First-principles data

Sr2SnS4 (Ama2), Cl substituting for S (5-fold site), 12.5% Cl; GGA-PBEsol; unit-cell parameter a: 9.970 angstrom; unit-cell edge length b: 10.22 angstrom; cell length c: 7.431 angstrom; average distance from the dopant atom to the nearest neighboring atom: 2.928 angstrom; volumetric strain based on volume per atom: 2.692 %
rhombohedral ordered InTe0.5Se0.5 (R3m); r2SCAN+D3(BJ); unit-cell parameter a: 4.174 angstrom; cell length c: 25.95 angstrom; density: 5.551 g/cc; average nearest-neighbor distance ⟨dNN⟩: 2.742 angstrom; average spacing between neighboring layers: 8.649 angstrom
SnPS3, sheet; GGA-PBE; unit-cell parameter a: 6.658 angstrom; thickness between the outermost atoms: 3.385 angstrom
trigonal TaSi4C5 (P3m1), Lu dopant on a Ta site (Lu(Ta)), 1 in 4; GGA-PBEsol; unit-cell parameter a: 3.146 angstrom; cell length c: 13.12 angstrom; average distance from the dopant site to its 4 nearest neighbors: 2.182 angstrom; volumetric strain based on volume per atom: 1.149 %
rhombohedral GST124 (R3m), In dopant on a Ge site (In(Ge)), 1 in 4; rev-vdW-DF2; unit-cell parameter a: 4.291 angstrom; cell length c: 41.33 angstrom; average distance from the dopant site to its 3 nearest neighbors: 2.965 angstrom; volumetric strain based on volume per atom: 0.759 %
trigonal ordered Ga0.5Al0.5N (P3m1), Cd dopant on a Ga site (Cd(Ga)), 1 in 9; GGA-PBE; unit-cell parameter a: 3.185 angstrom; cell length c: 5.207 angstrom; average distance from the dopant site to its 4 nearest neighbors: 2.191 angstrom; volumetric strain based on volume per atom: 2.080 %
LaY2 (P-6m2), Ca substituting for Y (next to 12 Y), 6.25% Ca; GGA-PBEsol; unit-cell parameter a: 3.619 angstrom; cell length c: 17.27 angstrom; average distance from the dopant site to its 12 nearest neighbors: 3.579 angstrom; volumetric strain based on volume per atom: 0.576 %
tetragonal barium zirconate (I4/mcm); r²SCAN; unit-cell parameter a: 5.945 angstrom; cell length c: 8.412 angstrom; density: 6.178 g/cc; average nearest-neighbor distance ⟨dNN⟩: 2.267 angstrom; minimum atomic pair distance r_min: 2.103 angstrom; vs lab value: BaZrO3 (cubic, Pm-3m): density 6.26 g/cm³ (theoretical density)
trigonal Y2Ge2Te5 (P-3m1), Al dopant on a Ge site (Al(Ge)), 1 in 8; rVV10; unit-cell parameter a: 4.354 angstrom; cell length c: 17.57 angstrom; average distance from the dopant site to its 6 nearest neighbors: 3.011 angstrom; volumetric strain based on volume per atom: -0.413 %
rhombohedral InGa2Al2N5 (R3m), O dopant on a N site (O(N)) (next to 3 Al and 1 Ga), 6.67% O; r²SCAN; unit-cell parameter a: 3.214 angstrom; cell length c: 40.05 angstrom; average distance from the dopant site to its 4 nearest neighbors: 2.032 angstrom; volumetric strain based on volume per atom: 1.115 %
PtNiSi2 (Pmn21), Fe substituting for Pt, 25% Fe; GGA-PBE; unit-cell parameter a: 3.457 angstrom; unit-cell edge length b: 5.307 angstrom; cell length c: 5.835 angstrom; average distance from the dopant site to its 10 nearest neighbors: 2.501 angstrom; volumetric strain based on volume per atom: -3.634 %
LaSi2NbO8 (I-4m2); GGA-PBEsol; unit-cell parameter a: 6.874 angstrom; cell length c: 5.986 angstrom; density: 4.883 g/cc; average nearest-neighbor distance ⟨dNN⟩: 1.745 angstrom; minimum atomic pair distance r_min: 1.634 angstrom
trigonal SnSi2 (P-3m1), B dopant on a Si site (B(Si)) (next to 1 Si and 3 Sn), 1 in 16; GGA-PBE; unit-cell parameter a: 4.087 angstrom; cell length c: 10.09 angstrom; average distance from the dopant site to its 4 nearest neighbors: 2.237 angstrom; volumetric strain based on volume per atom: -3.652 %
tetragonal Mn2Fe4CoNi (P4mm); r²SCAN; unit-cell parameter a: 2.836 angstrom; cell length c: 6.001 angstrom; density: 7.758 g/cc; average nearest-neighbor distance ⟨dNN⟩: 2.469 angstrom; mean Co–neighbor distance (8 nearest neighbors): 2.478 angstrom; mean Ni–neighbor distance (8 nearest neighbors): 2.478 angstrom
alpha-zirconium; GGA-PBEsol; unit-cell parameter a: 3.178 angstrom; cell length c: 5.116 angstrom; vs lab value: a = 3.231, c = 5.148 Å (α (hexagonal), 293 K)
rhombohedral alumina (R-3); GGA-PBEsol; unit-cell parameter a: 4.816 angstrom; cell length c: 13.44 angstrom